Calculated properties

- C8H2I4O4 in C2/m, No. 12: rVV10 mean distance from the I site to its first shell of neighbours 2.117 Å
- C6HI2N3O6 in C2, No. 5: HSE06+D3 mean distance from the I site to its first shell of neighbours 2.072 Å
- C9H14I6N2O4 in P21: rVV10 mean distance from the I site to its first shell of neighbours 2.218 Å